| Crystal | Case | Functional | Remark | C_Q (e²qQ/h) of ⁶⁷Zn [MHz] | Electric field gradient asymmetry parameter |
|---|---|---|---|---|---|
| amorphous In-Zn oxide (In:Zn = 1:2) | Zn atom (neighbours O at 1.93, 1.94 and 1.95 Å; H at 1.65 Å; nearest metal In at 2.91 Å; 1.65 Å from the defect) at an O vacancy holding two H (charge +2; as one H on metal and a hydroxyl; the missing O was bonded to 2 In and 1 Zn; nearest metals Zn at 1.9 Å, In at 2.0 Å, In at 2.0 Å, In at 3.2 Å and Zn at 3.9 Å) | r2SCAN | such values missed their lab check; a learned potential made the glass | 10.2 | 0.48 |